{"formula": "Zr3PdAu2Zn3", "sg": "P-62m", "case": "(10-10) surface plane, 6.4 Å slab", "xc": "HISS", "E_vac − EF [eV]": 4.2}